Calculated properties

According to r2SCAN, Ir3Fe5 (Cmmm) has a density of 13.45 g/cm³, an energy above competing phases of 11 meV/atom, a cohesive energy of 5.76 eV/atom and a states at Fermi level of 0.30 per eV per atom.
Measurements on VZn2O4 (Fd-3m) find a density of 5200 kg/m³. At the r2SCAN level, VZn2O4 (Imma) shows a density of 5.53 g/cm³, an energy above competing phases of 25 meV/atom and a cohesive energy of 4.75 eV/atom.
According to r2SCAN, MoTiB2 (Amm2) has a density of 6.70 g/cm³, an energy above competing phases of -16 meV/atom, a cohesive energy of 6.54 eV/atom and a states at Fermi level of 0.17 per eV per atom.
Experimentally, BCl3 (hexagonal, P63) has a density of 1.8 g/cm³ (calculated from unit cell). According to rev-vdW-DF2, boron trichloride (P63/m) has a density of 1.92 g/cm³ and an energy above competing phases of -385 meV/atom.
Experimentally, HfAl3 (I4/mmm) has a density of 6.31 g/cm³ (X-ray). At the r2SCAN level, D023 HfAl3 (I4/mmm) shows a density of 6.40 g/cm³, an energy above competing phases of -53 meV/atom, a cohesive energy of 4.75 eV/atom and a states at Fermi level of 0.27 per eV per atom.
According to r2SCAN+U+rVV10, CoH6C4O6 (P21/c) has a density of 2.35 g/cm³ and an energy above competing phases of 152 meV/atom.
According to r2SCAN+U, scheelite-type terbium chromate(V) has a density of 6.43 g/cm³ and an energy above competing phases of 10 meV/atom.
At the r2SCAN level, GaCa2GeN (P21/m) shows a density of 3.88 g/cm³, an energy above competing phases of 103 meV/atom, a cohesive energy of 3.88 eV/atom and a states at Fermi level of 0.17 per eV per atom.
According to r2SCAN, Mg3Rb2H8 (C2/m) has a density of 2.07 g/cm³, an energy above competing phases of 30 meV/atom and a cohesive energy of 2.24 eV/atom.
According to r2SCAN+U+rVV10, ordered Mg0.5Zn1.5V2O7 (P1) (non-spin-polarized) has a density of 3.80 g/cm³.
According to r2SCAN+rVV10, MgGa2Te2S2 (R-3m) has a density of 4.42 g/cm³, an energy above competing phases of -5 meV/atom and a cohesive energy of 3.59 eV/atom.
According to r2SCAN, Cd3Li2O4 (R-3m) has a density of 6.70 g/cm³, an energy above competing phases of -1 meV/atom and a cohesive energy of 3.45 eV/atom.